Calculated properties

a mean-field microkinetic model on rev-vdW-DF2 (worse than guessing on published processes) run on thermal AB-cycle ALD of NiSi (A = NiCl2, B = Si2H6) on Ni/Si-terminated NiSi(111), doses: 10 Pa for 2 s then 100 Pa for 10 s, with 5 s purges (remark: this model missed its lab check; growth from the precursor alone may be false; some by-products' volatility is assumed; whether it grows is reversed if a metal atom can join or leave the film with one halogen; self-limited growth, off the film's composition, with solid NiCl2 favoured; not yet steady; growth may be false, as a reactant would probably just condense) finished: net growth per cycle (GPC) of Ni at 100 °C = 0.45 atoms/nm², net growth per cycle (GPC) of Si at 100 °C = 0.075 atoms/nm²
a mean-field microkinetic model on r2SCAN+rVV10//rev-vdW-DF2 (worse than guessing on published processes) run on thermal ALD of NiSi2 on Si-terminated NiSi2(111) from Ni(tmeda)Cl2, then Si2Cl6, then H2, doses: 10 Pa for 2 s then 100 Pa for 10 s then 100 Pa for 10 s, with 5 s purges, tmeda: tetramethylethylenediamine (remark: this model missed its lab check; growth from the precursor alone may be false; the model has no sink for the precursor's carbon, so any that stays limits growth; some by-products' volatility is assumed; the precursor may be bound too weakly, as this method favours another spin; saturation is unsure, as dense layers rebuild the surface; no growth of NiSi2; that may be false, as this functional puts deposition too far uphill; not yet steady) finished: net growth per cycle (GPC) of Ni at 100 °C = 0.00 atoms/nm², net growth per cycle (GPC) of Si at 100 °C = 0.00 atoms/nm²
a mean-field microkinetic model on r2SCAN+rVV10//rev-vdW-DF2 (worse than guessing on published processes) run on three-step thermal ALD of Ni2Si on nickel-terminated δ-phase Ni2Si(100) (lattice constants b < a < c) with Ni(PF3)4, Si2Cl6 and H2 pulsed in that order, doses: 10 Pa for 2 s then 100 Pa for 10 s then 100 Pa for 10 s, with 5 s purges (remark: this model missed its lab check; growth from the precursor alone may be false; unlimited, CVD-like growth from an endless supply of gas; not yet steady) finished: net growth per cycle (GPC) of Ni at 200 °C = 1.0 atoms/nm², net growth per cycle (GPC) of Si at 200 °C = 0.53 atoms/nm², net growth per cycle (GPC) of Ni at 400 °C = 0.65 atoms/nm², net growth per cycle (GPC) of Si at 400 °C = 0.42 atoms/nm²